DFT results

Cs2SnBr2Cl2I2 (Fmmm); DFT (r2SCAN); alloy formation enthalpy from the I4/mmm parent compounds Cs2SnBr4I2 and Cs2SnCl4I2 2.806 meV per atom